Computed values

Formula  Space group  Case  Functional  Volume per atom [Å^3/atom]
rhombohedral ordered Cd$_{0.25}$Hg$_{0.75}$S$_{0.5}$Te$_{0.5}$  R3m  under uniaxial strain of +1% in the [1$\bar{1}$00] direction  PBEsol  30
trigonal TiZr$_6$Bi  P3  -  r2SCAN+D3(BJ)-ATM  22
orthorhombic Ba$_2$RhPdSn$_4$  Amm2  under an applied pressure of 6 GPa  PET-OMat-S (machine-learned potential)  25
monoclinic mercurous azide (HgN$_3$)  P2$_1$/c  under an applied pressure of 2 GPa  r2SCAN+D3(BJ)  15
hexagonal Ti$_4$AlGeC$_2$  P$\bar{6}$m2  -  PBEsol  13
cubic ScCu$_4$Cd  F$\bar{4}$3m  -  r²SCAN  14
orthorhombic Lu$_3$AlO$_6$  Cmc2$_1$  -  r²SCAN  12
CdZn7S7Se  P3m1  -  optB88-vdW  21
trigonal Ca$_2$TeF$_2$  P$\bar{3}$m1  -  r2SCAN+SOC  21
Pt3Ir2PdNi6  Pmm2  -  PET-OMat-S (machine-learned potential)  13
hexagonal Co$_4$PdCu  P$\bar{6}$  under uniaxial strain of +0.8% in the [11$\bar{2}$0] direction  EAM (force field)  12
orthorhombic LaBi$_2$  Cmce  -  PBEsol  32